ZnIn2SnSb4 (No. 121) by r2SCAN+rVV10 => share of the equilibrium shape on {001} 1.2 %
Tl23Mg4AuCl32 (No. 65) by HSEsol => volume 33 Å³/atom